Calculated properties

rutile niobium dioxide [P4₂/mnm] by GGA-PBEsol -> N(E) within ~0.2 eV of EF 0.498 states/eV per atom